compound  space group  theory  result
monoclinic Na<sub>3</sub>TlCl<sub>6</sub>  No. 5  r2SCAN+rVV10 shifted to the HSE06 gap  refractive index n for 589 nm light polarised at 41° to the c axis 1.78; n<sub>b</sub>(589 nm) 1.79; index of refraction at 589 nm along a principal axis tilted 21° from a 1.80
monoclinic BaYAlSe<sub>4</sub>  No. 11  r2SCAN+rVV10 shifted to the HSE06 gap  index of refraction at 589 nm along a principal axis tilted 49° from a 2.55; n<sub>b</sub>(589 nm) 2.55; refractive index n for 589 nm light polarised at 31° to the c axis 2.61
orthorhombic LaCm<sub>3</sub>O<sub>4</sub>Br<sub>4</sub>  No. 38  r2SCAN+rVV10 shifted to the HSE06 gap  refractive index along the a axis at 589 nm 2.14; n<sub>b</sub>(589 nm) 2.14; n (E ∥ c, λ = 589 nm) 2.08
monoclinic Cs<sub>2</sub>SnAsH  No. 11  r2SCAN+rVV10 shifted to the HSE06 gap  refractive index n for 589 nm light polarised at 40° to the c axis 2.60; index of refraction at 589 nm along a principal axis tilted 31° from a 2.79; n<sub>b</sub>(589 nm) 3.45
monoclinic NaScCl<sub>4</sub>  No. 15  r2SCAN+rVV10 shifted to the HSE06 gap  refractive index n for 589 nm light polarised at 58° to the c axis 1.75; n<sub>b</sub>(589 nm) 1.78; index of refraction at 589 nm along a principal axis tilted 25° from a 1.79
monoclinic Li<sub>2</sub>PuSbSe<sub>4</sub>  No. 10  r2SCAN shifted to the HSE06 gap  RI at 589 nm (almost normal to the bc plane) 3.22; refractive index n for 589 nm light polarised at 3° to the c axis 3.45; n<sub>b</sub>(589 nm) 3.57
rhombohedral BaP<sub>2</sub>TeO<sub>8</sub>  No. 155  r2SCAN shifted to the HSE06 gap + SOC  n(E ⊥ c) at 589 nm 1.96; n (E ∥ c, λ = 589 nm) 2.00
orthorhombic LiCa<sub>3</sub>P<sub>2</sub>H  No. 62  r2SCAN shifted to the HSE06 gap  refractive index along the a axis at 589 nm 2.82; n<sub>b</sub>(589 nm) 2.88; n (E ∥ c, λ = 589 nm) 2.90
AgCu2VSe4  P-42m  r2SCAN shifted to the HSE06 gap  n(E ⊥ c) at 589 nm 3.68; n (E ∥ c, λ = 589 nm) 3.33
monoclinic RaFe<sub>2</sub>Se<sub>3</sub>  No. 6  r2SCAN+rVV10 shifted to the HSE06 gap  refractive index n for 589 nm light polarised at 33° to the c axis 2.98; index of refraction at 589 nm along a principal axis tilted 48° from a 3.77; n<sub>b</sub>(589 nm) 4.11
monoclinic N<sub>2</sub>BrCl  No. 15  r2SCAN+rVV10 shifted to the HSE06 gap  index of refraction at 589 nm along a principal axis tilted 28° from a 1.48; n<sub>b</sub>(589 nm) 1.90; refractive index n for 589 nm light polarised at 33° to the c axis 2.32
Cs3LaPm2Te6  C2/m  r2SCAN+rVV10 shifted to the HSE06 gap  RI (λ = 589 nm, ⊥ ab plane) 2.60; n<sub>b</sub>(589 nm) 2.83; refractive index along the a axis at 589 nm 2.83
triclinic C<sub>14</sub>H<sub>10</sub>N<sub>6</sub>  No. 2  r2SCAN+rVV10 shifted to the HSE06 gap  n(589 nm) at 29° from the b axis 1.74; refractive index n for 589 nm light polarised at 46° to the c axis 1.93; index of refraction at 589 nm along a principal axis tilted 34° from a 2.00
rhombohedral Mn<sub>2</sub>HfTiO<sub>6</sub>  No. 146  r2SCAN+U shifted to the HSE06 gap  n(E ⊥ c) at 589 nm 2.25; n (E ∥ c, λ = 589 nm) 2.18
VSbO2Br  P21/m  r2SCAN+U shifted to the HSE06 gap  index of refraction at 589 nm along a principal axis tilted 27° from a 2.15; n<sub>b</sub>(589 nm) 2.22; refractive index n for 589 nm light polarised at 10° to the c axis 2.28
CsRbSeF6  P3m1  r2SCAN shifted to the HSE06 gap  n(E ⊥ c) at 589 nm 1.66; n (E ∥ c, λ = 589 nm) 1.62